Task: estimate the r²SCAN+SOC result for a Sn_Al center in tetragonal intermetallic Ta₄NiAl [P4/mcc] (1/4 substitution).
Answer: D(E) averaged from about 0.4 eV below to about 0.4 eV above E_F 0.667 states/eV per atom

Q: What does WC give for antiperovskite MgCo₃C?
A: The D(E) averaged from about 0.4 eV below to about 0.4 eV above E_F is 0.911 states/eV per atom, the spin polarization near E_F is -27.28 % and the largest atomic spin magnetic moment is 0.394 μB.

Task: estimate the r²SCAN result for a Zn_Mg center in orthorhombic intermetallic MgYRh [Pnma] (1/8 substitution).
Answer: D(E) averaged from about 0.4 eV below to about 0.4 eV above E_F 0.486 states/eV per atom

Q: What does GGA-PBEsol give for a neutral V_Zn center (8-fold site) in hexagonal intermetallic BaMg₆Zn₄ [P6̄m2] (calculated in a cell of 33 atoms)?
A: The D(E) averaged from about 0.4 eV below to about 0.4 eV above E_F is 0.445 states/eV per atom.

Task: estimate the HSE result for a neutral V_Sc center (next to 3 As and 3 Sb) in monoclinic Sc₆Sb₂As₃Te [C2/m] (calculated in a cell of 36 atoms).
Answer: D(E) averaged from about 0.4 eV below to about 0.4 eV above E_F 0.173 states/eV per atom

Q: What does TPSS give for a neutral V_Ru center (14-fold site) in orthorhombic Ru₆GeSi₅ [Pmmm] (calculated in a cell of 24 atoms)?
A: The D(E) averaged from about 0.4 eV below to about 0.4 eV above E_F is 0.277 states/eV per atom.

Task: estimate the r²SCAN+D3(BJ) result for a Br_Se center (site 1 of 6) in monoclinic TaWSSe₃ [Cm] (1/12 substitution).
Answer: D(E) averaged from about 0.4 eV below to about 0.4 eV above E_F 0.230 states/eV per atom

Task: estimate the HSEsol result for LaCuO3 [R-3c].
Answer: D(E) averaged from about 0.4 eV below to about 0.4 eV above E_F 0.190 states/eV per atom

Task: estimate the r²SCAN+rVV10 result for a Sr_Mg center in monoclinic calcium magnesium ruthenium oxide (Ca₂MgRuO₆) [C2/m] (1/4 substitution).
Answer: D(E) averaged from about 0.4 eV below to about 0.4 eV above E_F 0.295 states/eV per atom, spin polarization near E_F 98.36 %, total spin moment m_s of the cell 8 μB and largest atomic spin magnetic moment 1.214 μB

Task: estimate the rVV10 result for tetragonal calcium nickel ruthenium germanide (CaNiRuGe₂) [I4̄m2].
Answer: D(E) averaged from about 0.4 eV below to about 0.4 eV above E_F 0.446 states/eV per atom

Q: What does DFT-LDA give for a neutral Cu-on-Al antisite (site 5 of 5) in Ag2Cu5Al5 [P3m1] (48-atom cell)?
A: The D(E) averaged from about 0.4 eV below to about 0.4 eV above E_F is 0.314 states/eV per atom.

Q: What does r²SCAN give for a neutral Ta_Hf center in orthorhombic hafnium tantalum carbide (HfTa₂C₂) [Immm] (calculated in a cell of 35 atoms)?
A: The D(E) averaged from about 0.4 eV below to about 0.4 eV above E_F is 0.310 states/eV per atom.

Q: What does HSE give for a neutral Rh vacancy in Ta4Rh3 [P6/mmm] (28-atom cell)?
A: The D(E) averaged from about 0.4 eV below to about 0.4 eV above E_F is 0.573 states/eV per atom.

Task: estimate the HSE12s result for cubic intermetallic MnGa₁₂ [Im3̄].
Answer: D(E) averaged from about 0.4 eV below to about 0.4 eV above E_F 0.328 states/eV per atom, spin polarization near E_F -3.93 % and largest atomic spin magnetic moment 4.015 μB

Task: estimate the rVV10 result for a neutral V_Se center (site 5 of 5) in monoclinic TiPt₃S₃Se₅ [Cm] (calculated in a cell of 24 atoms).
Answer: D(E) averaged from about 0.4 eV below to about 0.4 eV above E_F 0.343 states/eV per atom

Task: estimate the HSE result for delta-Pd₂Al₃.
Answer: D(E) averaged from about 0.4 eV below to about 0.4 eV above E_F 0.202 states/eV per atom

Task: estimate the r²SCAN result for monoclinic intermetallic Ba₅Ga₂Bi₅ [C2/m].
Answer: D(E) averaged from about 0.4 eV below to about 0.4 eV above E_F 0.383 states/eV per atom

Task: estimate the r²SCAN result for a Hg_In center (next to 4 Ga and 8 In) in tetragonal intermetallic In₆GaBi [P4/mmm] (1/24 substitution) (remark: doubtful).
Answer: D(E) averaged from about 0.4 eV below to about 0.4 eV above E_F 0.413 states/eV per atom

Task: estimate the HSE12 result for a neutral Co_Fe center in rhombohedral intermetallic Mg₂FeCo₃ [R3̄m] (calculated in a cell of 24 atoms).
Answer: D(E) averaged from about 0.4 eV below to about 0.4 eV above E_F 0.204 states/eV per atom, spin polarization near E_F 14.09 %, total spin moment m_s of the cell 32.06 μB and largest atomic spin magnetic moment 3.338 μB

Task: estimate the GGA-PBEsol result for tetragonal intermetallic Hf₂PdAu₃ [P4mm].
Answer: D(E) averaged from about 0.4 eV below to about 0.4 eV above E_F 0.317 states/eV per atom

Task: estimate the GGA-PBEsol result for a Sr_La center (12-fold site) in tetragonal intermetallic MgLaSn₂ [I4̄2m] (1/8 substitution).
Answer: D(E) averaged from about 0.4 eV below to about 0.4 eV above E_F 0.364 states/eV per atom

Task: estimate the r²SCAN result for tetragonal cesium copper sulfide (CsCu₄S₃) [P4/mmm].
Answer: D(E) averaged from about 0.4 eV below to about 0.4 eV above E_F 0.506 states/eV per atom

Q: What does MS-B86bl give for a neutral V_C center in hexagonal Hf₄SnC₂As [P6̄m2] (calculated in a cell of 32 atoms)?
A: The D(E) averaged from about 0.4 eV below to about 0.4 eV above E_F is 0.352 states/eV per atom.

Task: estimate the r²SCAN result for a Bi_Sb center (4-fold site) in tetragonal barium palladium antimonide (BaPd₂Sb₂) [P4/nmm] (1/12 substitution).
Answer: D(E) averaged from about 0.4 eV below to about 0.4 eV above E_F 0.497 states/eV per atom